Crystal & System & Functional & Remark & E$_{seg}$ relative to the middle of the film (negative means favorable) [eV per Nb] \\
\hline
free-standing (001) slab of monoclinic (P21/c) ZrO$_2$ with 6 cation layers & 2×1 in-plane supercell, bare slab, 1 Nb replacing Zr plus 1 N replacing O in a 54 Å² cell, dopants one cation layer below the surface & one-shot HSE06 on r²SCAN+rVV10 orbitals and geometries & the same calculation in r2SCAN+rVV10 missed its lab check & -0.240 \\